Within PBEsol on r²SCAN geometries, the model's 2 W atoms bonded to ten W, one Hf and one O in the electrode in a stack of monoclinic HfO2(010) between W(110) electrodes (remark: atoms' shifts narrowly missed their lab check; one small model of the interface) is found to have a mean initial-state W 4f CLS relative to the average BE in the electrode interior of 0.06 eV, a lowest W 4f binding energy shift in the initial-state approximation, relative to the average binding energy in the electrode interior of -0.06 eV and an upper end of the range of initial-state W 4f XPS shifts relative to the mean line within the electrode of 0.17 eV.